Simulation summary

At the PBEsol level, the (001) face of ZrTiO4 (space group P2/c) (10.2-Å-thick slab) shows an electron affinity (EA) of 3.83 eV.
At the PBEsol level, the (11-20) surface of wurtzite GaAs (space group P63mc) (8.0 Å film) shows an ionisation energy of 5.23 eV. When GaAs (phase not stated) is measured, the ionisation energy is 5.47 eV (photothreshold).
At the PBE+D3(BJ) level, the neutral Se vacancy (site 3 of 3) in TiSn2S3Se3 (space group P3m1) (36-atom supercell) shows an average outward movement of the atoms coordinating the defect site of -0.036 Å and a greatest distance moved by any host atom of 0.697 Å.
At the r²SCAN+SOC level, the (110) surface of AgCuIn4 (space group Cmme) (9.4 Å film) shows a density of states N(E) averaged over approximately EF ± 0.2 eV of 0.397 states/eV per atom.
According to r²SCAN+rVV10, a sheet of MnBi2Se2Te2 (space group R-3m) (2 layers) has a net spin moment of 0.71 Bohr magnetons per atom.
At the PBE+D3(BJ) level, an ultrathin sheet of HfSnS2Se2 (space group Pm) (thickness 1 layer) shows an enthalpy of formation of -0.84 eV atom⁻¹.
At the r2SCAN level, aphthitalite (K3NaS2O8) (remark: doubtful: it includes the strain energy of another functional's geometry) shows an enthalpy of formation of -2.07 eV atom⁻¹.
According to PBEsol, a sheet of InGaSeS has a conduction-band effective mass of 0.20 m_e.
At the PBE level, a film, in (110) orientation, of AlP (about 8 Å thick, with antimony in place of the outermost phosphorus) shows an electron affinity (EA) of 4.18 eV.
At the r²SCAN+D3(BJ) level, In substituting for Hf in Hf2TiS6 (space group P-3m1) (25% In doping) shows a theoretical electronic gap between occupied and empty levels of 0.000 eV.
At the r2SCAN level, the (010) face of TaW2Mo (space group Cmm2) (11.3-Å-thick slab) shows a density of states N(E) averaged over approximately EF ± 0.2 eV of 0.604 states/eV per atom.
According to r²SCAN+D3(BJ), an ultrathin sheet of Sb3GaSe4Te2 (space group Cm) (thickness 1 layer) (remark: doubtful) has an ionisation energy of 4.97 eV.
According to PBE, the (11-20) surface of MoN (space group P63/mmc) (7.2 Å film) has a mean distance to the closest neighbouring atom of 2.101 Å, a geometric slab thickness excluding atomic radii of 5.606 Å and a shortest interatomic distance d_min of 2.046 Å.
At the r2SCAN level, the (11-20) surface of LaCo2Ge (space group R-3m) (8.1 Å film) shows a density of states N(E) averaged over approximately EF ± 0.2 eV of 1.051 states/eV per atom.
According to WC, TiTaSi4 (space group F222) (remark: doubtful: it includes the strain energy of another functional's geometry) has an enthalpy of formation of -0.60 eV atom⁻¹.
According to r²SCAN+rVV10, Bi substituting for Mo (site 1 of 3) in Mo3ReS8 (space group Pmm2) (on 1 of 6 sublattice sites) has a ΔE_sub of 6.04 eV.